{"formula": "Fr2Ni3S4", "sg": "Fmmm", "case": "(110) slab, film thickness 5.1 Å", "xc": "r²SCAN", "highest spin moment of any atom [μ_B]": 0.812}